Within HSE, the Sr_Hf–Vac_O center in hafnium zirconate (HfZrO4) (Pc, no. 7) (polar orthorhombic phase, Hf and Zr in alternate (001) planes, charge -1, spin 1/2, on the O site with 2 Hf and 1 Zr at a mean 2.11 Å, about C1 symmetry, nucleus: O with 2 Hf at 2.04 to 2.26 Å and 2 Zr at 2.15 to 2.27 Å, 5.48 Å from the atom with the most spin) is found to have a net p spin on the atom (in its PAW sphere) of 0.006 electrons.

Within HSE, the C_O–Ca_Al center in alpha-aluminum(III) oxide (charge -1, spin 1, about C1 symmetry, nucleus: O with 3 Al at 1.81 to 1.98 Å and 1 Ca at 2.27 Å, 2.71 Å from the atom with the most spin) is found to have a net p spin on the atom (in its PAW sphere) of 0.038 electrons.